{"compound": "the reaction Ir(EtCp)(cod)* → Ir(cyclo[C(CHCH3)CHCHCHCH])(cod)* + H* on Ir(211) precovered with 1.1 (EtCp) per nm²", "system": "1.82 nm² cell, cod: 1,5-cyclooctadiene", "method": "harmonic transition-state theory on rev-vdW-DF2", "remark": "this method missed its lab check on clean surfaces' barriers; the layer rearranges into a higher form than its reference, and a lower one may exist; an adsorbate's ring lies on the surface, and has nearly left its metal; the search may have missed a lower arrangement of the layer; may be too fast, as any rise to the separated fragments isn't counted", "log10 of the forward rate constant in s⁻¹ (200 °C)": 6.2, "log10 of the forward rate constant in s⁻¹ (300 °C)": 7.4, "log10 of the forward rate constant in s⁻¹ (400 °C)": 8.3}
{"compound": "reaction SiI₂N(CH₃)₂* → N(CH₃)₂* + SiI₂* on Si/Ti-terminated C54-TiSi₂(131) (axes a < b < c)", "method": "harmonic transition-state theory on r2SCAN+rVV10//rev-vdW-DF2", "remark": "the same calculation in rev-vdW-DF2 missed its lab check on barriers; an adsorbate has partly split; further bonds break past the saddle", "log10 of the forward rate constant in s⁻¹ (200 °C)": 5.6, "log10 of the forward rate constant in s⁻¹ (300 °C)": 7.1, "log10 of the forward rate constant in s⁻¹ (400 °C)": 8.1}
{"compound": "reaction AlH2(EtCp)* → AlH2* + (EtCp)* on Al-terminated NiAl(100)", "method": "harmonic transition-state theory on optB88-vdW//rev-vdW-DF2", "remark": "the same calculation in rev-vdW-DF2 missed its lab check on barriers; an adsorbate's ring lies on the surface, and has nearly left its metal; the barrier may be far too high, as the top wasn't joined to the reactant; no saddle, as the path falls straight to the products", "log10 of the forward rate constant in s⁻¹ (200 °C)": 10.5, "log10 of the forward rate constant in s⁻¹ (300 °C)": 11.2, "log10 of the forward rate constant in s⁻¹ (400 °C)": 11.6}
{"compound": "reaction Rh(CH2CHCHCH2)(Cp)* + O* → Rh(Cp)* + CH2CHCH(CH2)O* on Rh(100)", "method": "harmonic transition-state theory on rev-vdW-DF2", "remark": "this method missed its lab check on barriers; an adsorbate's ring lies on the surface, and has nearly left its metal; the saddle is only one stage's, and another may be higher; a lower path, on which other bonds change too, may exist; DFT didn't follow the whole path", "log10 of the forward rate constant in s⁻¹ (200 °C, per site at unit coverages)": -15.8, "log10 of the forward rate constant in s⁻¹ (300 °C, per site at unit coverages)": -11.0, "log10 of the forward rate constant in s⁻¹ (400 °C, per site at unit coverages)": -7.7}